r²SCAN run on ordered Hg0.5Zn0.5S0.75Te0.25 (space group Cm, No. 8) finished: median optical excitation energy = 4.496 eV